Simulation summary

At the r2SCAN level, monoclinic intermetallic MgRhGa$_2$ [#14] shows a Rh 4d partial density of states at the Fermi level per eV per Rh atom of 0.29, a Ga 4s partial density of states at the Fermi level per eV per Ga atom of 0.033 and a Ga 4p partial density of states at the Fermi level per eV per Ga atom of 0.23.
According to r2SCAN, cubic intermetallic Y$_5$Ru$_3$Ga$_2$ [#199] has an Y 4d partial density of states at the Fermi level per eV per Y atom of 0.47, a Ru 4d partial density of states at the Fermi level per eV per Ru atom of 0.43, a Ga 4s partial density of states at the Fermi level per eV per Ga atom of 0.044 and a Ga 4p partial density of states at the Fermi level per eV per Ga atom of 0.51.
At the HSE06 level, hexagonal CsV$_3$O$_6$(SeO$_3$)$_2$ [#173] shows a theoretical E$_{gap}$ of 4.03 eV.
According to r2SCAN+rVV10, Ag2MnGeSe4 [Pmn21] has a hole eff. mass (a direction) of 0.38 m_0, a hole effective mass along the c axis of 2.6 m_0 and a m*$_h$,b of 3.4 m_0.
At the r2SCAN level, tetragonal uranium osmium boride UOs$_4$B$_4$ [#142] shows a magnitude of m$_s$(U) with SOC of 1.44 Bohr magnetons.
At the r2SCAN level, LaPd3Au2 [P6/mmm] shows a product of resistivity and electron mean free path along the least favourable axis of 27.0 ×10⁻¹⁶ Ω m².
At the r2SCAN+rVV10 level, C4H5AgN4O3 [P21] shows a N–H nearest-neighbor distance of 1.02 Å, a C–H nearest-neighbor distance of 1.08 Å, an O–N nearest-neighbor distance of 1.24 Å, a C–N nearest-neighbor distance of 1.32 Å and an Ag–N nearest-neighbor distance of 2.16 Å.
According to r2SCAN, orthorhombic intermetallic Ca$_2$NiRh$_2$ [#71] has a formation energy from the elements of -0.31 eV per atom.
According to r2SCAN, Pr4Mg7Ge6 [C2/m] has a Mg–Ge nearest-neighbor distance of 2.61 Å and a Pr–Ge nearest-neighbor distance of 3.12 Å.
According to r2SCAN+rVV10 shifted to the HSE06 gap, monoclinic Hg$_3$SiTe$_2$F$_6$ [#12] has a direct absorption edge (α = 1 μm⁻¹) of 3.35 eV, a theoretical optical absorption onset relative to E$_g$ of 0.28 eV, a direct absorption edge (α = 10 μm⁻¹) of 3.41 eV, an α at 589 nm (direct transitions only) of 0.00 per μm and an ideal solar cell efficiency η (thickness L = 0.5 μm, direct absorption) of 1.8 %.
At the r2SCAN level, tetragonal intermetallic Sr$_2$NiPt$_3$Sn$_4$ [#115] shows a D(E$_F$) of 0.46 per eV per atom.
According to r2SCAN+rVV10, triclinic C$_{26}$H$_{18}$Br$_4$CuN$_4$O$_2$ [#2] has a VBM offset between the two spin channels of 0.01 eV and an E$_{CBM}$(opposite spin) − E$_{CBM}$ of 1.79 eV.